HSE gives Mn on Ga's site in wurtzite GaN (space group P63mc) (net spin 3 μB at charge +1 and 4 μB at charge 0) (remark: such energies were too low in their lab check) a vertical emission energy if radiative (electron capture at charge +1) of 1.63 eV, a vertical photoionization energy (electron release from charge 0) of 2.93 eV, a vertical emission energy if radiative (hole capture at charge 0) of 0.28 eV and a vertical photoionization energy (hole release from charge +1) of 1.58 eV.

r²SCAN gives the N–F complex (N_O–F_i) in InGaZnO4 (space group P2/m) (with its cations ordered, in its lowest form at each charge) (remark: the pair may not be bound; the supercell may bias an open shell's anisotropy; not checked against measurements) a lowest principal value of the elastic dipole (positive if it expands the crystal) (charge -1, Fermi level at the valence band top) of 4.2 eV, a middle principal value of the elastic dipole (positive if it expands the crystal) (charge -1, Fermi level at the valence band top) of 10.0 eV and a highest principal value of the elastic dipole (positive if it expands the crystal) (charge -1, Fermi level at the valence band top) of 14.2 eV.

rev-vdW-DF2//r2SCAN+rVV10 predicts that the etch step *OH + *OH → *O + H2O(g) (H2O forming from OH and a neighbouring OH; once the site has reacted with 2 HCl) on bare alpha-Al2O3(0001) (1.37 nm² cell) (remark: not checked against measurements) has a desorption energy of the gaseous product of 1.18 eV.

DD-r2SCAN predicts that B on Al's site next to Si on Al's site in wurtzite AlN (space group P63mc) (in its lowest form at each charge) (remark: not checked against measurements) has a relaxation volume (charge +1, Fermi level at the valence band top) of -10.3 Å³, a relaxation volume (charge +1, Fermi level at the conduction band bottom) of -3.3 Å³, a slope of the formation energy with tensile biaxial strain in the (001) plane (charge +1, Fermi level at the valence band top) of 283 meV/%, a slope of the formation energy with tensile strain under uniaxial stress along [100] (charge +1, Fermi level at the valence band top, minimum over orientations) of 63 meV/% and a slope of the formation energy with tensile strain under uniaxial stress along [100] (charge +1, Fermi level at the valence band top, maximum over orientations) of 160 meV/%.

r²SCAN predicts that Zr2CuGe4 (space group Cmcm) (r2SCAN structure, axes c < a < b) has a product ρλ of resistivity and mean free path (constant mean free path, along a) of 17.4 ×10⁻¹⁶ Ω m², a product ρλ of resistivity and mean free path (constant mean free path, along b) of 48.6 ×10⁻¹⁶ Ω m², a product ρλ of resistivity and mean free path (constant mean free path, along c) of 19.3 ×10⁻¹⁶ Ω m² and a product ρλ of resistivity and mean free path (constant mean free path, from the conductivity's mean over directions) of 23.1 ×10⁻¹⁶ Ω m².

HSE06 on r2SCAN geometries gives an In atom (bonded to 6 O; to 4 O without the defect; 3.04 Å from the defect) at interstitial H (charge -1; as a hydroxyl; nearest metals Zn at 2.3 Å, In at 2.6 Å, In at 2.7 Å, In at 3.0 Å and In at 3.0 Å) in amorphous oxide with a metal composition of In:Ga:Zn = 2:1:1 (remark: such values missed their lab check, which had only other elements; a learned potential made the glass; it may ionize in a larger cell; metals trap two of the electrons, and in HSE06 such forms are almost never as stable as charge +1) a quadrupole coupling C_Q of ¹¹⁵In of -186 MHz.

RPBE gives the Σ21 (541)[-111] symmetric tilt grain boundary in bcc Ta (remark: the same calculation in r2SCAN missed its lab check; may depend on the cell's size) a grain boundary energy of 1.109 J/m².

ωB97X-D3(BJ) gives gaseous Hf(NMe2)(OEt) (name: (dimethylamido)(ethoxo)hafnium) a Hirshfeld charge on the Hf atom of 0.33 e, a Hirshfeld charge on the dimethylamido ligand of -0.15 e and a Hirshfeld charge on the ethoxo ligand of -0.18 e.